First-principles data

Cu₂Sr₂O₅ (Pbam, no. 55), -3% uniaxial strain along [001], other dimensions held
functional: r2SCAN+D3(BJ)
electronic DOS in a window of about ±0.4 eV centered on the Fermi energy: 0.307 states/eV per atom
strain energy: 8.850 meV atom⁻¹
uniaxial stress (+ tensile, − compressive): -8.365 GPa